F diffusion along the Σ13 (431)[-111] symmetric tilt grain boundary in bcc W by PBEsol (remark: the same calculation in r2SCAN missed its lab check) => segregation energy, E_seg, with respect to the most stable bulk site in W (negative for attraction) -2.79 eV
a-In-Ga-O (cation ratio In:Ga = 1:2), O atom (neighbours Ga at 1.80 Å (which has 4 O), In at 2.07 Å (4 O), Ga at 2.21 Å (4 O); 2.54 Å from the defect) at an O vacancy holding two H (charge 0; as two H on metals; the missing O was bonded to 2 In and 1 Ga; nearest metals Ga at 1.9 Å, Ga at 2.7 Å, In at 2.9 Å, Ga at 3.2 Å and In at 3.3 Å) by r2SCAN (remark: such values missed their lab check; a learned potential made the glass) => ¹⁷O QCC (C_Q) -4.43 MHz, asymmetry parameter η of the electric field gradient tensor 0.82
a-InGaZnO (In:Ga:Zn = 2:1:1), Zn atom (bonded to 4 O; to 5 O without the defect; 2.57 Å from the defect) at an O vacancy with one H 3.1 Å away (charge -1; as H on metal; the missing O was bonded to 1 Ga and 2 Zn; the metals nearest to the vacant site are Zn at 1.6 Å, Ga at 1.6 Å, Zn at 2.2 Å, Zn at 2.6 Å and In at 3.3 Å) by r2SCAN (remark: not checked against measurements; a learned potential made the glass; the structure isn't a minimum in HSE06; it may ionize in a larger cell; metals trap two of the electrons, and in HSE06 such forms are almost never as stable as charge +1; without the cell's charged background, about 0.2 eV higher per unit of positive charge; with the core hole its sign may differ) => Zn 1s BE shift (initial state only) vs. mean Zn BE of the defect-free film 0.18 eV, initial-state chemical shift of the Zn 1s XPS binding energy from the same atom's defect-free value 0.15 eV
migration of the O atom deeper into Mo₃Si at its Si-terminated (110) surface, initial state: most stable subsurface site down to 2.15 Å, final state: most stable site 2.15–4.3 Å deep, moving atom: the most weakly adsorbed of 7 O per cell (10.3 nm⁻²), others remain adsorbed by r2SCAN+rVV10 on rescaled rev-vdW-DF2 geometries (remark: not checked against measurements; metastable, as a structure with another adatom moved lies over 1 eV lower; not the effective barrier, as the route passes a lower minimum that would trap the atom) => transition-state energy relative to the initial state, excluding zero-point energy 1.37 eV
(Sr, Hf) co-doped layered hexagonal AlN with 12.5% Sr and 12.5% Hf on the cation sites, layers held flat, σ = 0, single SQS configuration, Al₃₆Sr₆Hf₆N₄₈ by HSE06 on r2SCAN+rVV10 geometries (remark: this method missed its lab check) => calculated band gap E_g (counting any defect levels) 3.17 eV
amorphous In-Ga oxide (In:Ga = 2:1), In atom (bonded to 5 O; to 6 O without the defect; 2.99 Å from the defect) at interstitial H (charge -1; as H on metal; nearest metals Ga at 1.6 Å, In at 2.5 Å, In at 2.8 Å, In at 3.0 Å and Ga at 3.2 Å) by r2SCAN (remark: not checked against measurements; a learned potential made the glass; usually not the lowest form at this charge; without the cell's charged background, about 0.2 eV higher per unit of positive charge; with the core hole its sign may differ) => In 1s BE shift (initial state only) vs. mean In BE of the defect-free film -0.10 eV, initial-state chemical shift of the In 1s XPS binding energy from the same atom's defect-free value 0.07 eV
adsorbate-free Pt(111), surface Pt atom (bonded to 9 Pt, and to N and Hf of the adsorbate; 0.3 Å above the adsorbate-free surface's top heavy atom) beside the adsorbed product of the step Hf(NMe2)4 → Hf(NMe2)3* + NMe2*, adsorption density 0.94 nm⁻² by PBEsol ΔSCF on r2SCAN+rVV10 geometries (remark: its lab check passed, but had no case like this; the program warned about the relaxation's electronic state; the product may have lower forms) => BE(Pt 4f7/2) relative to the Fermi edge with single-line experimental calibration 71.27 eV, Pt 4f7/2 relative binding energy (substrate line set to zero) 0.21 eV
V_O–2H complex near the HfO₂/Si(001) interface, d = 2.7 Å from interface 1 (upper Si(001)/a-HfO₂ interface) into amorphous HfO₂ by HISS (remark: one site in one model; a nearby site is lower; a lower state of another sort isn't counted; a lower structure may be missing; the passivant doesn't stay bonded at the defect; not checked against measurements) => binding energy w.r.t. 2 gas-phase H atoms (positive when bound), Fermi level at the valence band edge of Si 5.35 eV
Hf(NMe2)4 adsorbed on bare ZrN(100), coverage 0.73 per nm², intact by vdW-DF2 => length of the shortest adsorbate-to-surface Hf-N bond 2.41 Å
ligand-exchange pathway from RhCl(PF₃)₂ + SiH₂I₂ to RhI(PF₃)₂ + SiH₂ClI in the gas phase by ωB97X-D3(BJ) => 298 K reaction entropy at 1 bar 0.1 J/(mol K), ΔZPE of reaction 0.7 kJ mol⁻¹
thermal ALD of NiSi on Ni/Si-terminated NiSi(010) (axes b < a < c) from Ni(CH₂CHCH₂)₂, then SiH₃N(CH₃)₂, doses: 10 Pa for 2 s then 100 Pa for 10 s, with 5 s purges by a mean-field microkinetic model on RPBE//rev-vdW-DF2 (worse than guessing on published processes) (remark: this model missed its lab check; growth from the precursor alone may be false; the precursor already loosens a ligand as it lands; the model has no sink for the precursor's carbon, so any that stays limits growth; saturation is unsure, as dense layers rebuild the surface; unlimited, CVD-like growth from an endless supply of gas, with solid C favoured; the amount may depend on the film's assumed reach; the precursor alone deposits more if its residues can form a compound) => net number of Ni atoms deposited per unit area per cycle at 300 °C 11 atoms/nm², net number of Si atoms deposited per unit area per cycle at 300 °C 12 atoms/nm², net number of Ni atoms deposited per unit area per cycle at 400 °C 320 atoms/nm², net number of Si atoms deposited per unit area per cycle at 400 °C 320 atoms/nm²
wurtzite AlN (P6₃mc), Zr-on-Al substitution adjacent to a missing N atom, charge -1, spin 1/2, about Cs symmetry, nucleus: Al with 3 N at 1.91 to 1.95 Å, 2.75 Å from the atom with the most spin by PBEsol on HSE06 geometries => ²⁷Al quadrupolar coupling constant -7.20 MHz, N↑ − N↓ in the atom's Voronoi cell 0.066 electrons
amorphous In-Zn oxide (In:Zn = 1:2), Zn atom (with a share of the trapped electrons; neighbours O at 1.95, 1.99 and 2.08 Å; nearest metal Zn at 2.48 Å; 1.68 Å from the defect) at an O vacancy (charge 0; the missing O was bonded to 4 Zn; nearest metals Zn at 1.6 Å, Zn at 1.7 Å, Zn at 1.8 Å, Zn at 2.4 Å and Zn at 3.4 Å) by LAK ΔSCF on r2SCAN geometries (remark: not checked against measurements; a learned potential made the glass) => XPS chemical shift ΔE_b of the Zn 2p level relative to its mean in the defect-free film -0.13 eV
the aqueous cleavage of the Si-N bond of Si(NH2)2(OH)-N(SiH3)2 (a cluster model of silicon nitride) by water (helped by NH3), 3 further explicit waters, etchant at 1 mol/L, associative path by ωB97M-V/SMD//B3LYP-D4 (remark: this method missed its lab check) => ΔG of the reactant complex vs. separated reactants (25 °C) 24.4 kJ mol⁻¹, free energy of TS1 with respect to the isolated reactants at 25 °C (Si–O formation with 2 H transfers) 63.4 kJ mol⁻¹, G_rel of the intermediate (adduct, 25 °C, separated reactants as reference) 10.6 kJ mol⁻¹, ΔG of TS2 vs. separated reactants (Si–N cleavage, 25 °C) 75.8 kJ mol⁻¹, Gibbs free energy of the product complex relative to the separated reactants at 25 °C -17.1 kJ mol⁻¹
transition state of the gas-phase silylation MnCp2 + SiH4 → Mn(SiH3)Cp + CpH, sextet path by ωB97X-D3(BJ) => absolute value of the imaginary frequency 1390 cm^-1, length of the additional Mn-H bond between the two reactants 2.15 Å, Mayer bond order for the additional inter-reactant Mn-H bond 0.12, Hirshfeld group charge Q of the atoms originating from the first reactant 0.09 e, spin density summed over the first reactant's atoms 4.93
a-InGaZnO (In:Ga:Zn = 3:1:1), Zn atom (bonded to 4 O; 3.38 Å from the defect) at an O vacancy (charge +2; the missing O was bonded to 2 In and 1 Ga; nearest metals Ga at 1.7 Å, In at 2.1 Å, In at 2.3 Å, In at 3.2 Å and Ga at 3.3 Å) by HSE06 on r2SCAN geometries (remark: such values missed their lab check; a learned potential made the glass) => electric quadrupole interaction constant C_Q(⁶⁷Zn) 22.5 MHz
fragmentation of surface-bound Al(CH₃CH(CH₂)CH₃)F into AlF and CH₃CH(CH₂)CH₃ adsorbates on the aluminum-terminated (100) facet of NiAl by optB88-vdW//rev-vdW-DF2 (remark: this method puts whole depositions too far uphill) => surface reaction energy ΔE, each adsorbate in its own cell -0.38 eV
near-interfacial O_i defect in an a-Al₂O₃/a-SiO₂ stack, 5.5 Å from interface 1 in a-SiO₂, bonded to 2 Si for q = +1 and to 2 Si for q = -2 by HSE06 (remark: one site in one model; a metastable level; includes a wider rearrangement of the stack; the defect moves or rebonds away from this site; not converged with the cell's size; its depth differs with its charge; this method missed its lab check; includes rebonding) => optical (vertical) transition level ε_opt(-1→-2) with respect to the valence band maximum of amorphous Al₂O₃ 2.80 eV, ionic relaxation energy in charge state -2 after a vertical transition from charge state -1 1.91 eV, mass-weighted structural difference between the equilibrium geometries in charge states -1 and -2 8.5 amu^½ Å
gas-phase ligand exchange via proton transfer Al(CH₃)₂Cl + CH₃C(O)OH → Al(CH₃C(O)O)(CH₃)Cl + CH₄ by PBE0-D3(BJ)//ωB97X-D3(BJ) (remark: the same calculation in ωB97M-V missed its lab check on activation energies) => activation enthalpy at 298 K relative to the separated reactants on the singlet surface -92.7 kJ mol⁻¹
transition state 2 of the GeH₂(SiH₃)-SiH₃ + OH⁻ reaction in aqueous solution (Ge–Si scission, cluster model of SiGe), 1 further explicit water, etchant at 1 mol/L, direct path with no adduct; at this point: H transfer by B3LYP-D4/C-PCM => Ge–Si_LG distance (LG: leaving group) 4.098 Å, absolute value of the imaginary frequency 1371 cm^-1
As₂Se₃ (C2/m), Ba-on-As substitution, 4i Wyckoff site, 6 Se neighbours, mean distance 2.68 Å, most favourable growth conditions, Δμ_Ba = -5.18 eV and Δμ_As = -0.31 eV relative to the elemental phases by r2SCAN+rVV10 with HSE06 band edges (remark: not converged with the cell's size; not checked against measurements) => formation energy at the VBM for charge state +1 1.82 eV, formation energy at the VBM for charge state -1 2.25 eV, formation energy with the Fermi level at midgap 1.72 eV
an intermediate of the gas-phase ligand exchange Zr(CH3)2Cl2 + Al(CH3)3 → Zr(CH3)3Cl + Al(CH3)2Cl, singlet, with both the old and the new bonds by PW6B95-D3(BJ)//ωB97X-D3(BJ) (remark: not checked against measurements) => relative enthalpy ΔH at 298 K (isolated reactants taken as zero) -63.0 kJ mol⁻¹
4H-SiC, missing Si atom adjacent to H in an interstitial position, hexagonal Si site, spin moment 2 μB in charge state -1 and 1 μB in charge state -2, metastable in charge state -2 by DD-r2SCAN (remark: the spin is unsure; such barriers missed their lab check, and real ones can be far lower) => Marcus activation energy for electron capture by the defect in charge state -1 0.29 eV
bixbyite Y₂O₃, Sb-on-Y substitution, charge +1, spin 1/2, on the Y site with 6 O at a mean 2.28 Å, about C3 symmetry, nucleus: O with 1 Sb at 2.22 Å and 3 Y at 2.29 to 2.35 Å, 2.22 Å from the atom with the most spin, mean of 3 alike by PBEsol on HSE06 geometries (remark: this charge is never the stable one) => ¹⁷O Fermi contact term -62.4 MHz, A_dip(¹⁷O) (A∥ = A_iso + 2A_dip) -15.2 MHz, C_Q(¹⁷O) -3.88 MHz, N↑ − N↓ in the atom's Voronoi cell 0.112 electrons
transition state of the gas-phase ligand exchange Rh(EtCp)(CO)2 + Al(CH3)3 → Rh(CH3)(CO)2 + Al(EtCp)(CH3)2, singlet pathway, elementary step 1 of 2 by ωB97X-D3(BJ) => Al-C internuclear distance for the bond formed in going from reactants to products 2.43 Å, Mayer bond order for the aluminum–carbon bond established in the course of the reaction 0.29
zinc blende GaP, O-on-P substitution adjacent to a Si-on-Ga substitution, charge -1, spin 1/2, about C1 symmetry, nucleus: P with 4 Ga at 2.35 to 2.57 Å, 2.57 Å from the atom with the most spin by HSE06 (remark: this charge is never the stable one; the isotropic part lacks core polarization) => ³¹P HFC A_xx (principal value of smallest magnitude) 243 MHz, ³¹P hyperfine parameter A_yy (principal value of intermediate magnitude) 251 MHz, largest-magnitude principal value of the ³¹P hyperfine tensor 267 MHz
4H-SiC/SiO₂ heterostructure formed on the polar faces, C atom (bonded to 1 H at 1.08 Å and 3 Si at 1.89 to 2.13 Å; 3.1 Å from the defect's centre; 0.5 Å into the amorphous SiO2 from the interface at the Si face (0001) of 4H-SiC) at interstitial H (charge -1; 0.6 Å into the amorphous SiO2 from the interface at the Si face (0001) of 4H-SiC) in a stack by r2SCAN ΔSCF on HSE06 geometries (remark: atoms' shifts narrowly missed their lab check; one small model of the interface; atoms move off their sites; includes this model's interface dipole) => shift in the carbon 1s core-electron binding energy from its mean inside the pristine 4H-SiC -1.36 eV
IrSi (Pnma), vacancy-mediated vanadium diffusion, substitutional on the Ir site, paired with an Ir vacancy, b < a < c setting by r2SCAN (remark: not checked against measurements; an upper bound; activation energies built on it missed their lab check) => migration barrier within the (011) plane 3.20 eV, upper bound on the migration barrier for three-dimensional diffusion 3.24 eV, energy of the highest solute–vacancy exchange transition state above the lowest-energy solute–vacancy pair 3.03 eV
a-InGaZnO (In:Ga:Zn = 1:3:6), In atom (bonded to 5 O; 3.47 Å from the defect) at interstitial H (charge +1; as a hydroxyl; nearest metals Zn at 2.3 Å, Ga at 2.5 Å, Ga at 2.6 Å, Zn at 2.7 Å and Ga at 3.1 Å) by HSE06 on r2SCAN geometries (remark: such values missed their lab check, which had only other elements; a learned potential made the glass) => ¹¹⁵In quadrupolar coupling constant C_Q 267 MHz
a-ZrO₂ on a-Al₂O₃, Al atom (bonded to 4 O at 1.74 to 1.81 Å; 2.8 Å from the defect's centre; 1.7 Å into the amorphous Al2O3 from the interface) at an O vacancy (charge 0; 0.9 Å into the amorphous Al2O3 from the interface) in a stack by HSE06 (remark: one small model of the interface; includes a wider rearrangement of the stack) => IAO atomic charge of aluminum in the electronic ground state 1.32 e
hydroxylated m-HfO₂(1̄11) surface (OH coverage: 2.3 nm⁻² terminal, 2.3 nm⁻² bridging), band of the bend of OH bonded to two Hf (the 4th highest in wavenumber of 4 such; one mode per cell) at the reacting site after the step O-H* + SiH3(NSi2H6) → O-SiH3* + disilazane, lateral cell size 1.3 nm² by PBEsol (remark: such values missed their lab check in r2SCAN+rVV10; the product may have lower forms) => ν̃_harm 694 cm^-1
sapphire (Al₂O₃), Mg-on-Al substitution adjacent to a N-on-O substitution, charge +3, spin 1/2, about C1 symmetry, nucleus: Al with 6 O at 1.79 to 2.15 Å, 2.56 Å from the atom with the most spin by HSE06 (remark: the isotropic part lacks core polarization) => ²⁷Al Fermi contact coupling A_iso 3.22 MHz, ²⁷Al dipolar hyperfine coupling b (A_∥ = a_iso + 2b) 1.40 MHz